First-principles data

When the point defect As(Se) in monoclinic mercury cadmium selenide (HgCd2Se3) [Cc] is calculated with the study of a defect (r²SCAN+rVV10, against HSE06's band edges), the ΔEf of the defect at midgap under optimal growth conditions for its formation is 1.21 eV.
When the point defect Ag(Pb) in monoclinic lead titanium oxide (Pb2Ti3O8) [C2/m] is calculated with the study of a defect (r²SCAN+rVV10, against HSE06's band edges, with one trapped carrier's self-interaction removed), the ΔEf of the defect at midgap under optimal growth conditions for its formation is 0.28 eV and the ΔHf of the defect at EF = E_VBM + Eg/2 on its energetically preferred site, in its most favorable growth limit is 0.28 eV.
We ran the study of a defect (r²SCAN, against HSE06's band edges) on the point defect Sn(S) in tetragonal cadmium zinc sulfide (CdZnS2) [P-4m2] and found that its ΔEf of the defect at midgap under optimal growth conditions for its formation is 2.60 eV.
We ran the study of a defect (r²SCAN, against HSE06's band edges) on the point defect Cr(Ag) in triclinic Ag3Cu3P2S8 [P1] and found that its ΔEf of the defect at midgap under optimal growth conditions for its formation is 1.78 eV.